Within DFT (r2SCAN), Pb6CdTe7 in I4/mmm is found to have a volume per atom of 34.0 Å³/atom. Within HSE12s, BaAuZnIn in R3m is found to have a frequency of the lowest Γ-point optical mode (negative values denote imaginary frequencies) of 57.47 1/cm. ZnZr3N4 in I4/mmm was studied in DFT (LDA), where its electronic DOS in a window of about ±0.2 eV centered on the Fermi energy equals 0.230 states/eV per atom. CsAuHgTe2 in Cmme was studied in hybrid DFT (HSE06) (remark: without LO-TO splitting), where its ω_max(Γ) equals 193 1/cm.